Calculated properties

## Nd3SbO3 in C2/m
r2SCAN+rVV10 results
remark: 4f moments left out
magnetic moment: 0.00 μ_B/atom

## Ag2InGaSe4 in I-4
r²SCAN results
magnetic moment: 0.00 μ_B/atom

## Hg2CdTe2S in Cmc21
HSE06+D3 results
magnetic moment: 0.00 μ_B/atom

## BaPbSi2O6 in Cmcm
r²SCAN results
magnetic moment: 0.00 μ_B/atom

## Ge2TeS in R-3m
r²SCAN results
magnetic moment: 0.00 μ_B/atom

## Fe6Al2C in P4/mmm
r²SCAN results
remark: the magnetic order is undecided
magnetic moment: 0.62 μ_B/atom

## gamma-orthorhombic boron
r²SCAN results
magnetic moment: 0.00 μ_B/atom

## AgCuHgSnS4 in I-4
r2SCAN+rVV10 results
magnetic moment: 0.00 μ_B/atom

## MnPd12Bi3 in P4/mmm
r²SCAN results
remark: the magnetic order is undecided
magnetic moment: 0.00 μ_B/atom

## LaZrIr in P4/nmm
GGA-PBEsol results
magnetic moment: 0.00 μ_B/atom

## vanadyl selenite (VO(SeO3)) in P21/c
r2SCAN+U results
remark: the magnetic order is undecided
magnetic moment: 0.17 μ_B/atom

## Pt2InBi in P-6m2
r²SCAN results
magnetic moment: 0.00 μ_B/atom

## GdNbRu2 in P4/mmm
r²SCAN results
magnetic moment: 1.73 μ_B/atom

## CuMnCl3 in R-3
r2SCAN+U+rVV10 results
magnetic moment: 0.00 μ_B/atom

## LiSc4O5 in I4/m
r²SCAN results
magnetic moment: 0.00 μ_B/atom

## MgZn2S3 in Cmc21
r2SCAN+rVV10 results
magnetic moment: 0.00 μ_B/atom

## Ca3In2Si3O12 in Ia-3d
r2SCANh results
magnetic moment: 0.00 μ_B/atom

## AlTiN2 in R-3m
r²SCAN results
magnetic moment: 0.00 μ_B/atom

## lithium strontium germanate (Li2SrGeO4) in I-42m
r²SCAN results
magnetic moment: 0.00 μ_B/atom

## silver hexachlororhenate (Ag2ReCl6) in R-3
r2SCAN+rVV10 results
magnetic moment: 0.00 μ_B/atom

## Zr3TiO8 in I-42m
HSE results
magnetic moment: 0.00 μ_B/atom

## γ-Bi2MoO6
r2SCANh results
magnetic moment: 0.00 μ_B/atom

## CdZn3O4 in P3m1
HSE results
magnetic moment: 0.00 μ_B/atom

## BaCa2MgSi2O8 in P-3
HSE results
magnetic moment: 0.00 μ_B/atom